TiSiC2 in P3m1 was studied in LDA, where its volume equals 11.2 Å³ per atom.
Within PBEsol, SnGe<sub>2</sub>Si<sub>3</sub>N<sub>8</sub> in No. 6 (at 15 GPa) is found to have a volume of 10.9 Å³ per atom.
Pt<sub>4</sub>SiGe<sub>3</sub> in No. 6 (+1% biaxial strain in the (100) plane) was studied in PET-MAD-S 1.6 (machine-learned potential), where its volume equals 16.3 Å³ per atom.
Ti3MoN2 in Imm2 (-1% biaxial strain in the (100) plane) was studied in MACE-MPA-0 (machine-learned potential), where its volume equals 12.4 Å³ per atom.